DFT results

At the r2SCAN level, Nb substituting for Te in Li2SiTeO6 [R3] (1 in 7) shows a net spin magnetic moment per cell of 1 μ_B and a highest spin moment of any atom of 0.143 μ_B.

According to PBEsol, pyrochlore yttrium iridate has a Poisson's ratio from the Hill-averaged bulk and shear moduli of 0.333, a longitudinal wave velocity of the polycrystalline aggregate of 6.126 km s⁻¹, a polycrystalline transverse sound velocity of 3.065 km s⁻¹ and a Debye characteristic temperature from elastic data of 450.3 K.